[r²SCAN ΔSCF on r²SCAN+rVV10 geometries] pristine cobalt (0001) substrate, surface Co atom (bonded to H and 9 Co; level with the adsorbate-free surface's top heavy atom; one of 2 alike) beside reacted SiH4 (split into SiH3 (on Co) and H (on Co)), adsorbed at an areal density of 1.19/nm² (remark: its lab check passed, but had no case like this; other products may be lower; about the mean of a spin-split line): ΔBE(Co 2p3/2) vs. the substrate peak = -0.03 eV, Co 2p3/2 XPS shift due to initial-state effects, measured from the substrate's own peak = -0.05 eV, Co 2p3/2 final-state shift vs. the substrate line = 0.02 eV